Simulation summary

hybrid DFT (HSE06) predicts that the (C_{N} + Sc_{Al}) complex in wurtzite AlN (charge 0, spin 1/2, about C3v symmetry, nucleus: Al with 4 N at 1.90 to 1.91 Å, 2.84 Å from the atom with the most spin) (remark: the isotropic part lacks core polarization) has a smallest-magnitude principal component of A(²⁷Al) of 0.63 MHz, a principal ²⁷Al hyperfine coupling of second-largest magnitude of 0.63 MHz and a ²⁷Al principal hyperfine constant Aii (largest in magnitude) of 1.74 MHz.